First-principles data

Ba2Sr3CaMg2Si4O16 in Pm / r²SCAN / formation enthalpy -3.26 eV per atom
ordered Zn2Ga0.5Al0.5 in Pmmm, No. 47 / r²SCAN / formation enthalpy 0.05 eV per atom
La2NiScSe5 in Cmc2_1, No. 36 / r²SCAN / formation enthalpy -1.86 eV per atom
MgIr2Si in Fm-3m / r²SCAN / formation enthalpy -0.59 eV per atom
NaMo6Cl13 in P-1, No. 2 / r2SCAN+U+rVV10 / formation enthalpy -0.97 eV per atom
Ba3Si4As6 in P2_1/m, No. 11 / r2SCAN+rVV10 / formation enthalpy -0.77 eV per atom
TlAlV2O8 in C2/m, No. 12 / r²SCAN / formation enthalpy -2.33 eV per atom
BaRhSb2 in Cmcm / r2SCAN+rVV10 / formation enthalpy -0.89 eV per atom